According to LDA, Al3AsSb2 [P63mc] has a c13 of 30.85 GPa, a c33 of 127.8 GPa, a c44 of 25.54 GPa, a ν_H of 0.277, a calculated Vickers hardness (empirical relation) of 4.822 GPa and a longitudinal acoustic velocity (polycrystalline average) of 4.965 km s⁻¹.
At the GGA-PBEsol level, GaPt12Mn3 [P4/mmm] shows a c13 of 203.9 GPa, a c33 of 343.2 GPa, a c44 of 117.1 GPa, a largest local magnetic moment (spin contribution) of 3.736 μB and a ν_H of 0.331.
According to GGA-PBEsol, BaMnIrAs2 [I-4m2] (remark: not the ground state) has a c13 of 62.68 GPa, a c33 of 101.1 GPa, a c44 of 40.74 GPa, a largest local magnetic moment (spin contribution) of 2.520 μB, a ν_H of 0.294 and a longitudinal acoustic velocity (polycrystalline average) of 3.977 km s⁻¹.
According to GGA-PBEsol, BiCuBa [P-6m2] has a c13 of 19.60 GPa, a c33 of 68.65 GPa, a c44 of 23.26 GPa, a ν_H of 0.255, a longitudinal acoustic velocity (polycrystalline average) of 3.214 km s⁻¹ and a transverse sound velocity v_t of the polycrystalline aggregate of 1.844 km s⁻¹.
According to GGA-PBEsol, CuPdPtHf [I-4m2] has a c13 of 167.0 GPa, a c33 of 302.8 GPa, a c44 of 97.51 GPa, a ν_H of 0.329, a longitudinal acoustic velocity (polycrystalline average) of 4.553 km s⁻¹ and a transverse sound velocity v_t of the polycrystalline aggregate of 2.298 km s⁻¹.
At the HISS+SOC level, ZnRaPF [P4/nmm] shows a c13 of 39.04 GPa, a c33 of 89.82 GPa, a c44 of 36.63 GPa and a ν_H of 0.260.
At the HISS level, ZnAuNi2 [P4/mmm] (remark: doubtful: the cell isn't fully relaxed) shows a c13 of 106.2 GPa, a c33 of 150.0 GPa, a c44 of 53.00 GPa, a largest local magnetic moment (spin contribution) of 0.992 μB, a ν_H of 0.398 and a longitudinal acoustic velocity (polycrystalline average) of 3.899 km s⁻¹.
At the GGA-PBEsol level, CuAgY [I4mm] shows a c13 of 78.89 GPa, a c33 of 135.3 GPa, a c44 of 33.10 GPa, a ν_H of 0.343, a longitudinal acoustic velocity (polycrystalline average) of 4.144 km s⁻¹ and a transverse sound velocity v_t of the polycrystalline aggregate of 2.026 km s⁻¹.
At the GGA-PBEsol level, SnFr2I4 [I4/mmm] shows a c13 of 5.64 GPa, a c33 of 25.00 GPa, a c44 of 2.08 GPa, a ν_H of 0.334, a longitudinal acoustic velocity (polycrystalline average) of 1.996 km s⁻¹ and a transverse sound velocity v_t of the polycrystalline aggregate of 0.997 km s⁻¹.
At the GGA-PBEsol level, GdCo9Si2 [I41/amd] shows a c13 of 129.9 GPa, a c33 of 333.1 GPa, a c44 of 85.81 GPa, a largest local magnetic moment (spin contribution) of 6.849 μB and a ν_H of 0.302.
At the LDA level, ZnAg2Sr [R3m] shows a c13 of 30.41 GPa, a c33 of 65.60 GPa, a c44 of 18.22 GPa, a ν_H of 0.331, a longitudinal acoustic velocity (polycrystalline average) of 3.520 km s⁻¹ and a transverse sound velocity v_t of the polycrystalline aggregate of 1.770 km s⁻¹.
According to GGA-PBEsol, LaCaS2 [P4/mmm] has a c13 of 22.94 GPa, a c33 of 177.7 GPa, a c44 of 29.10 GPa, a ν_H of 0.257, a longitudinal acoustic velocity (polycrystalline average) of 5.617 km s⁻¹ and a transverse sound velocity v_t of the polycrystalline aggregate of 3.211 km s⁻¹.